{"compound": "F⁻ attack on Si(OH)₃-OH with Si–O bond breaking in aqueous medium", "system": "1 further explicit water, etchant at 1 mol/L, associative path", "method": "B3LYP-D4/C-PCM", "remark": "this method missed its lab check; with so few waters the barrier may be far off", "Gibbs energy rise at 25 °C (between the two points that set ωB97M-V's barrier) [kJ/mol]": 71.2}
{"compound": "aqueous GaF₂(H₂O)-NHGa(OH)₂(H₂O) + F⁻ reaction (Ga–N cleavage, GaN cluster model)", "system": "3 further explicit waters, etchant at 1 mol/L, a path on which the metal first binds the new group", "method": "B3LYP-D4/C-PCM", "remark": "this method missed its lab check; the metal has fewer neighbors than in many solids, so may react far more easily than its film; the metal may hold too few waters; ωB97M-V's barriers on metals are below measured ones; forms with a further bridge, which can be much lower, were left out", "Gibbs energy rise at 25 °C (between the two points that set ωB97M-V's barrier) [kJ/mol]": 59.7}